α-cristobalite SiO2(101) surface with 4.9 single silanol groups per nm², band of the O-H stretch of weakly hydrogen-bonded OH bonded to Si (the lower in wavenumber of 2 such; one mode per cell) at the reacting site after the step O-Ru(C5H5)* + HCOOH → O-Ru(O2CH)* + CpH (earlier: RuCp2 binds at O-H and loses Cp as CpH), 1.6 nm² surface cell by r2SCAN+rVV10 (remark: the product may have lower forms) → ⟨d⟩ of the stretching bonds 0.968 Å, Cartesian interatomic force constant along the bond 47.1 eV/Å², H-bond length d(H···O) 2.23 Å